Calculated properties

Cu2ZnSiSe3S (space group P1, triclinic), temperature: 900, bands: hse06, carriers: holes, doping: 19 by AMSET without the carriers' screening of phonons (r2SCAN's bands fitted to HSE06's, with spin-orbit coupling) -> p-type Seebeck coefficient S (10¹⁹ cm⁻³, 900 K, AMSET) 520 uV/K, AMSET power factor S²σ at optimal hole doping at 900 K 23.2 μW/(cm K²), doping-optimised p-type AMSET power factor along the most favourable axis at 900 K 25.5 μW/(cm K²), AMSET peak σS² along the most favorable axis divided by σS² along the least favorable axis at equal p-type doping and 900 K 1.2, dimensionless figure of merit at 900 K, optimized over hole concentration, for an assumed phonon thermal conductivity 1.11
CaInN (space group P4/nmm, tetragonal) by r2SCAN+rVV10 -> G 51 GPa, Young's modulus 127 GPa